Calculated properties

- scheelite SrWO4 (I41/a), neutral W vacancy, 24-atom cell: PBEsol average outward breathing displacement of the defect's nearest neighbours -0.497 angstrom, maximum host-atom displacement Δr_max 0.546 angstrom
- NbWMo₂S₈ (P3m1), neutral tungsten antisite on the molybdenum site (site 1 of 2), 36-atom cell: PBE+D3(BJ) average outward breathing displacement of the defect's nearest neighbours 0.000 angstrom, maximum host-atom displacement Δr_max 0.007 angstrom